Simulation summary

According to HSE06 hybrid DFT, RuMnBr6 in C2/m (-1.6% biaxial strain in the (010) plane) has a magnetic moment of 0.87 μB per atom.
According to r²SCAN+rVV10, RhNiKCl6 in P-31m has a magnetic moment of 0.22 μB per atom.